1. Pd₁₂PtAu₃ (P4/mmm): r2SCAN + SOC Pt orbital moment for magnetization along the c axis 0.208 μ_B, local orbital moment on Pt for spin quantisation along the a axis 0.248 μ_B
2. La₂Fe₃CoSi₄ (P4̄m2): r2SCAN + SOC cobalt orbital moment m_orb for the [1 0.95 0] spin direction 0.069 μ_B, cobalt orbital moment m_orb for the [−0.95 1 0] spin direction 0.064 μ_B
3. BaNi₂Ir (R3̄m): r2SCAN + SOC Ni orbital moment for magnetization along the c axis 0.011 μ_B, Ir orbital moment for magnetization along the c axis 0.035 μ_B, local orbital moment on Ir for spin quantisation along the a axis 0.165 μ_B
4. BaCoP (P4/nmm): r2SCAN + SOC Co orbital moment for magnetization along the c axis 0.012 μ_B
5. CsMnThS3 (Cmcm): r2SCAN + SOC Mn orbital moment for magnetization along the b axis 0.045 μ_B, Th orbital moment for magnetization along the b axis -0.060 μ_B, Mn orbital moment for magnetization along the c axis 0.012 μ_B, Th orbital moment for magnetization along the c axis -0.026 μ_B
6. MnCuZn₂ (P4/mmm): r2SCAN + SOC Mn orbital moment for magnetization along the c axis 0.008 μ_B, local orbital moment on Mn for spin quantisation along the a axis 0.008 μ_B
7. Fe5Rh6Cu (Cmmm): r2SCAN + SOC Cu orbital moment for magnetization along the b axis 0.003 μ_B, local orbital moment on Cu for spin quantisation along the a axis 0.002 μ_B
8. CrPd5Ag2 (I4/mmm): r2SCAN + SOC Cr orbital moment for magnetization along the c axis 0.008 μ_B, Cr orbital magnetic moment (spin quantization axis along [1 1̄ 0]) 0.015 μ_B
9. Co₂Ni₃Ir (C2/m): r2SCAN + SOC Ir orbital magnetic moment (spin quantization axis along [103]) 0.093 μ_B, Ir orbital magnetic moment (spin quantization axis along [4 0 1̄]) 0.096 μ_B
10. MoCrRuPt (Pmmm): r2SCAN + SOC Cr orbital moment for magnetization along the c axis 0.015 μ_B, Pt orbital moment for magnetization along the c axis 0.023 μ_B, local orbital moment on Mo for spin quantisation along the a axis -0.003 μ_B, local orbital moment on Cr for spin quantisation along the a axis 0.007 μ_B
11. TiW3Fe8 (P3m1): r2SCAN + SOC Ti orbital moment for magnetization along the c axis -0.022 μ_B, local orbital moment on Ti for spin quantisation along the a axis -0.041 μ_B
12. CaNi₂Pt₃ (P6/mmm): r2SCAN + SOC Ni orbital moment for magnetization along the c axis 0.019 μ_B, local orbital moment on Ni for spin quantisation along the a axis 0.016 μ_B
13. NbMoMn₄ (F4̄3m): r2SCAN + SOC Mn orbital moment for magnetization along the b axis 0.008 μ_B, Mn orbital moment for magnetization along the c axis 0.005 μ_B
14. MgFe₂Rh₃ (P4/mmm): r2SCAN + SOC local orbital moment on Fe for spin quantisation along the a axis 0.059 μ_B
15. Ba₂PdIrO₆ (I4/m): r2SCAN + SOC Ir orbital moment for magnetization along the c axis -0.010 μ_B, iridium orbital moment m_orb for the [1 0.17 0] spin direction -0.024 μ_B
16. Sc₂Zr₃Fe₂ (C2/m): r2SCAN + SOC scandium orbital moment m_orb for the [0.62 0 1] spin direction -0.002 μ_B, iron orbital moment m_orb for the [0.62 0 1] spin direction 0.029 μ_B, Sc orbital moment for magnetization along the b axis -0.002 μ_B, Fe orbital moment for magnetization along the b axis 0.027 μ_B